Calculated properties

Formula; Symmetry; System; Method; Remark; Result; experimental value
beta-tin Si; I41/amd; Bi substituting for Si, 1 in 32; DFT-PBEsol; -; D(E) averaged from about 0.4 eV below to about 0.4 eV above EF 0.353 states/eV per atom; -
WAl5; P6322; neutral Al vacancy (site 2 of 3), 36-atom cell; DFT-PBE; -; "average outward displacement of the defect's nearest neighbors -0.026 Å; max. displacement of host atoms 0.146 Å"; -
CsCl-type OsTi; -; -; DFT-PBEsol; -; "cell length a 3.061 Å; theoretical density 13.79 g/cc; mean NN distance 2.651 Å; minimum atomic pair distance r_min 2.651 Å"; a = 3.077 Å (B2)
willemite-II Si3N4; I-43d; Al substituting for Si, 16.7% Al; PBE0; doubtful; total spin magnetic moment of the cell 1 μB; -
CNNbTi; P4/mmm; -; DFT-PBE; -; "D(E) averaged from about 0.2 eV below to about 0.2 eV above EF 0.378 states/eV per atom; mean Fermi velocity ⟨vF⟩ 7.229 10⁵ m/s"; -
(010) Al₂CuNi surface; Cm; t_film = 5.8 Å; DFT-PBE; -; "mean NN distance 2.431 Å; extent of the slab's atomic coordinates along the surface normal 4.388 Å; minimum atomic pair distance r_min 2.378 Å"; -
Sn2S3Se; Imm2; P substituting for S (site 3 of 3), 1 in 12; DFT (r2SCAN); -; "cell length a 7.490 Å; b 7.515 Å; cell length c 10.61 Å; average nearest-neighbor distance at the 3-coordinate dopant site 2.585 Å; volumetric strain based on volume per atom 1.285 %"; -
Ge₂NiPd₂Ru; P4̄m2; Fe_Ru center, 1 out of 4; DFT-PBE; -; "D(E) averaged from about 0.4 eV below to about 0.4 eV above EF 0.671 states/eV per atom; spin polarisation near the Fermi level -20.56 %; total spin magnetic moment of the cell 2.932 μB; largest local spin magnetic moment μ_spin 2.230 μB"; -
MgO₄SiZn; Imma; Li_Zn center, 1 out of 4; DFT-PBEsol; doubtful; "total spin magnetic moment of the cell 0.323 μB; largest local spin magnetic moment μ_spin 0.040 μB"; -
Y2Pd2Pb; P4/mbm; (100) surface, 3.9 Å film; rev-vdW-DF2; -; work function φ 3.7 eV; -
Sn4C3Ge; R3m; neutral C interstitial, 32-atom cell; PW91; -; D(E) averaged from about 0.4 eV below to about 0.4 eV above EF 0.160 states/eV per atom; -
HfO₁₂Pb₄Ti₂Zr; I4mm; -; HSEsol; -; computed electronic band gap 2.9 eV; -